Calculated properties

Calculations on Sr2Zn2In2CdGa3 (C2, No. 5) with PET-OMat-S (machine-learned potential) yield a G_H of 17.85 GPa, a VRH-averaged elastic modulus E of 46.70 GPa, a highest zone-center phonon frequency of the computed cell of 206.0 cm⁻¹, a SrZnInGa2–SrZnInCd2 mixing energy (Imm2 endmembers as reference) of 11.29 meV atom⁻¹, a Poisson's ratio (Hill) of 0.308 and a longitudinal sound velocity v_l (polycrystalline) of 3.312 km/s.
With r2SCAN, we obtain for Ag5Sn (R32) a bulk resistivity at room temperature of 10.8 μΩ·cm.